DFT results

Compound; Symmetry; Method; Theoretical electronic band gap [eV]; experiment
HfMg₂O₄; #91; HSE06; 6.62; -
Al₇Y₂NaC₇; #194; r2SCAN; 0.45; -
CuLiO₂; #14; HSE06; 2.47; -
MgCs₂Br₂Cl₂; #139; HSE06; 5.20; -
Ba₂NaPI₂; #164; HSE06; 2.15; -
Bi4Ge5O14(BO3)F; Pm; r2SCANh; 4.41; -
Si₂As₂H₇; #2; DD-RSH-CAM with spin-orbit coupling; 4.98; -
Sn₂MgF₉; #2; HSE06; 4.44; -
orthorhombic beryllium silicon nitride; -; r2SCANh; 6.55; -
Hf3InB4Bi; P3m1; r2SCAN; 0.00; -
Ca₆Te₂O₁₃; #1; HSE06; 4.52; -
GaLa₂N₃; #15; evGW0; 2.80; -
ordered In₀.₅Al₀.₅P; #33; HSEsol; 2.44; In0.5Al0.5P (alloy, F-43m): smallest direct gap = 2.61 eV (film, 6e+17 carriers per cm³, p-type cladding layer in laser structure, photoreflectance)
Ga₃Na₃Sb₄; #220; r2SCAN; 0.28; -
bismuth(III) oxide; #167; HSE06; 3.26; Bi2O3 (α, monoclinic, P21/c): band gap = 2.85 eV
Mo₆YLiS₈; #2; HSE06; 1.34; -